Calculated properties

near-interface C dangling bond backed by three Si, SiO2 on 4H-SiC(11-20), 0.8 Å into the 4H-SiC from interface 2, total charge 0, reaction: C• + H2 → C-H + H by DFT (r2SCAN) (remark: one path at one site in one model; the same calculation in HSE06 missed its lab check) → ΔE‡ (forward) 0.90 eV, barrier height for the reverse reaction 0.58 eV, ΔE_rxn 0.32 eV